hcp-Ru STGB (10$\bar{1}$2)[1$\bar{2}$10] with Al solute, one segregated atom for every 0.69 nm² of boundary by r2SCAN (remark: this method missed its lab check) → ΔE$_{seg}$ for the most stable segregation site, bulk Ru substitutional reference (negative = attractive) -0.59 eV